At the DFT-HSE06 level, Ag on Si's site in beta-Si3N4 in P63/m (charge -1, spin 1, about Cs symmetry, nucleus: Ag with 4 N at 2.02 to 2.08 Å, part of the defect and with the most spin) (remark: transition-metal guests' couplings missed their lab check; the orbital term is left out, and may be large) shows an axial component b of the ¹⁰⁷Ag hyperfine tensor (A∥ = A_iso + 2b) of -7.56 MHz.
According to DD-PBE0 on HSE06 geometries, an Ag(i) center in sapphire (Al2O3) (charge 0, spin 1/2, about C3 symmetry, nucleus: Ag with 2 Al at 2.17 to 2.41 Å and 6 O at 2.22 to 2.27 Å, part of the defect, 2.17 Å from the atom with the most spin) (remark: transition-metal guests' couplings missed their lab check; this charge is never the stable one) has an axial component b of the ¹⁰⁷Ag hyperfine tensor (A∥ = A_iso + 2b) of -23.4 MHz.